Calculated properties

Task: estimate the PET-OMAD-S+D3(BJ) (machine-learned potential) result for Hf₂Sn₂S₇Se (space group P3m1, no. 156).
Answer: Voigt–Reuss–Hill shear modulus 29.76 GPa, Hill-averaged Young's modulus 73.65 GPa, elastic constant C11 136.9 GPa, elastic constant C12 32.75 GPa, elastic constant C13 18.29 GPa and elastic constant C33 54.31 GPa

Task: estimate the PBEsol+D3(BJ) result for NaAlSe2 (space group I4/mcm).
Answer: Voigt–Reuss–Hill shear modulus 20.24 GPa, Hill-averaged Young's modulus 51.75 GPa, elastic constant C11 52.40 GPa, elastic constant C12 34.15 GPa and elastic constant C13 15.22 GPa